{"compound": "O8SiTi3", "space_group": "P2/m", "system": "-3.6% biaxial strain in the (001) plane", "method": "HSE03", "computed band gap [eV]": 2.97}
{"compound": "Mo2S3Se", "system": "sheet", "method": "PW91", "remark": "doubtful: the gap is so narrow that the bands may be crossed or inverted", "computed band gap [eV]": 0.04}